Simulation summary

compound; space group; case; functional; remark; electron effective mass [m₀]
Si₂HCl₅; P2₁/c, monoclinic; -; r2SCAN+D3(BJ); doubtful; 2.24
indium tin chromium chloride InSnCrCl₆; P3, trigonal; -; N12; -; 2.02
barium strontium tin oxide Ba₂SrSn₂O₇; I4/mmm, tetragonal; at 10 GPa; MS2; -; 0.37
C₁₈H₁₀Cl₂; P1̄, triclinic; at 6 GPa; r2SCAN+D3(BJ); doubtful: two programs disagree under rVV10; 3.73
Ba2AlTaO6; Fm-3m; -; GGA-PBEsol; -; 0.84
MgYNO; Pca2₁, orthorhombic; on the lattice of MgLaNO; r²SCAN; -; 0.39
potassium sodium lanthanum fluoride K₂NaLaF₆; P4/mbm, tetragonal; -; GGA-PBEsol; -; 0.62
SrTa2O6; P-31m; -; GGA-PBEsol; -; 1.40
cadmium mercury zinc sulfide CdHg₂ZnS₄; P3m1, trigonal; -; AM05; -; 0.06
Ga₂S₃ (gallium(III) sulfide); Cm, monoclinic; -0.8% uniaxial strain along [001]; GGA-PBEsol; -; 0.30
GaSiP; R3m, rhombohedral; -; optB88-vdW; doubtful; 0.15
AgTaO3; C2/m; at 6 GPa; r2SCAN-L; -; 0.53
strontium calcium gallium phosphide Sr₂CaGa₂P₄; P1, triclinic; +0.5% uniaxial strain along [100]; GGA-PBEsol; -; 0.39
C₁₄H₁₂F₁₂I₂N₂; P1̄, triclinic; at 4 GPa; r²SCAN; doubtful; 6.65
Na₆AsPS₈; Pm, monoclinic; +1% uniaxial strain along [001]; GGA-PBEsol; doubtful; 1.78
BaNiTe2O8; R-3; -; MS0; -; 0.46
2H-copper aluminum oxide; P6₃/mmc, hexagonal; +1% biaxial strain in the (10-10) plane; r2SCAN+D4; -; 0.69
indium gallium magnesium oxide InGaMgO₄; R3m, rhombohedral; +1.6% biaxial strain in the (0001) plane; LDA; -; 0.25
lead cadmium sulfide Pb₃CdS₄; Pmm2, orthorhombic; -; r²SCAN; doubtful; 0.20
Cs₃Rb₂CuBiSb; R3m, rhombohedral; -; HSE; -; 0.18
thiourea phase V (CH₄N₂S); -; -; HSE06+D3; -; 1.33
C₁₀H₁₅N₃S₈; P1, triclinic; -; revTPSS; doubtful; 3.49
Li2GeTe3; Cc; -; HSE; -; 0.50
In₃Al₂P₃As₂; R3m, rhombohedral; -; GGA-PBEsol; -; 0.07